formula & symmetry & functional & result \\
\hline
Y$_8$P$_3$NTe$_4$ & #166 & r2SCAN & Y 4d orbital occupancy per atom 1.9; occupied Y 4d band center relative to the Fermi level -3.11 eV; P 3p orbital occupancy per atom 3.9; occupied P 3p band center relative to the Fermi level -3.34 eV; N 2p orbital occupancy per atom 4.2; occupied N 2p band center relative to the Fermi level -3.55 eV \\
ZnIn$_5$ & #12 & r2SCAN & Zn 3d orbital occupancy per atom 10; occupied Zn 3d band center relative to the Fermi level -7.54 eV; In 5s orbital occupancy per atom 1.3; occupied In 5s band center relative to the Fermi level -4.63 eV; In 5p orbital occupancy per atom 1.9; occupied In 5p band center relative to the Fermi level -3.66 eV \\